Cs5AgSe3 (space group P-62m)
functional: LDA
remark: doubtful: it includes the strain energy of another functional's geometry
formation energy: -0.9 eV per atom